First-principles data

r2SCAN+U predicts that AgCoCrF6 (Pc) has an energy of formation of -2.36 eV/atom.
r2SCAN+rVV10 predicts that Cs3Sb2Te3 (R3) has an energy of formation of -0.79 eV/atom.
r2SCAN+U predicts that Li3CrF6 (R-3) has an energy of formation of -3.14 eV/atom.
r2SCAN predicts that SrMo6S8 (R-3) has an energy of formation of -1.05 eV/atom.
PBE predicts that NaZnP (P4/nmm) has an energy of formation of -0.43 eV/atom.
r2SCAN gives RbTl2Al2F9 (P4bm) an energy of formation of -3.20 eV/atom.
r2SCAN gives Ag3P2O7 (Cmm2) an energy of formation of -1.45 eV/atom.
r2SCAN predicts that Li5CuO3 (Cmme) has an energy of formation of -1.71 eV/atom.
PBE gives MnBeB (P-62m) an energy of formation of -0.44 eV/atom.
r2SCAN+rVV10 predicts that Cs2AgGaBr6 (R-3m) has an energy of formation of -1.31 eV/atom.
HSE06+D3 gives BaZr2SnSe6 (P21/m) an energy of formation of -1.50 eV/atom.
r2SCAN gives K2NaNbO4 (P21/m) an energy of formation of -2.39 eV/atom.
r2SCAN predicts that Ti2VAu (Fm-3m) has an energy of formation of -0.18 eV/atom.
r2SCAN gives Pt5Si2 (R-3m) an energy of formation of -0.65 eV/atom.
HSE06 predicts that Ca2CuO2Cl2 (I4/mmm) has an energy of formation of -2.17 eV/atom.
r2SCAN gives ScZr3Hg4 (R-3m) an energy of formation of -0.27 eV/atom.
r2SCAN predicts that Mn3Sb2As (C2/c) has an energy of formation of -0.28 eV/atom.
r2SCAN+rVV10 predicts that pyrite-type PbO2 has an energy of formation of -1.01 eV/atom. When PbO2 (plattnerite, P42/mnm) is measured, the formation enthalpy is -0.9584 eV/atom (298.15 K).
r2SCAN gives CsLiZrF6 (P6322) an energy of formation of -3.66 eV/atom.
r2SCAN+U predicts that SrCaMn2O6 (P-6m2) has an energy of formation of -2.44 eV/atom.
r2SCAN predicts that Hf2Ni2OsIr3 (Cmmm) has an energy of formation of -0.59 eV/atom.
r2SCAN+U gives trirutile-type Li2MoF6 an energy of formation of -2.98 eV/atom.
PBE gives Ca5B2N4(N3)3 (R-3m) an energy of formation of -0.58 eV/atom.
r2SCAN predicts that K2B12H12 (Ama2) (no spin) has an energy of formation of -0.40 eV/atom.
HSE06 predicts that Sr2AgO3 (Immm) has an energy of formation of -1.85 eV/atom.
r2SCAN predicts that GaPO4 (C2) has an energy of formation of -2.28 eV/atom. In experiments on GaPO4 (trigonal, P3121), the formation enthalpy is -1413 kJ/mol.
HSE06 gives BeSiO3 (Ibca) an energy of formation of -2.87 eV/atom.
r2SCAN+U gives Ni4Mn5O14 (P-1) an energy of formation of -1.65 eV/atom.
r2SCAN gives CsKFe4O7 (F-43m) an energy of formation of -1.67 eV/atom.
r2SCAN+rVV10 predicts that KAuBr2 (I4/mcm) has an energy of formation of -1.02 eV/atom.
r2SCAN+D4 predicts that LaSBr (P21/c) has an energy of formation of -2.46 eV/atom.
r2SCAN gives A-site-ordered perovskite SrCu3Fe4O12 an energy of formation of -1.44 eV/atom.